formula & space group & case & functional & remark & surface energy [J/m2] \\
\hline
orthorhombic Co2MoTa3 & Fmm2, orthorhombic & (110)-oriented surface, 6.4 Å thick & EAM (force field) & - & 2.26 \\
tetragonal ordered Ta0.5Nb0.5C & P4/mmm, tetragonal & (110)-oriented surface, 11.1 Å thick & WC & doubtful: it includes the strain energy of another functional's geometry & 1.77 \\
SrCaTe2 & P4/mmm & (110) surface, 12.9 Å film & LAK & doubtful: it includes the strain energy of another functional's geometry & 0.31 \\
trigonal BiAl3AsSb & P3m1, trigonal & (11-20)-oriented surface, 8.6 Å thick & PET-OMat-S (machine-learned potential) & - & 0.44 \\